formula; space group; functional; calculated band gap with spin-orbit coupling [eV]
UPdGe (uranium palladium germanide); No. 62; r2SCAN meta-GGA; 0.00
Ta5VMo4; P4/mmm; r2SCAN meta-GGA; 0.00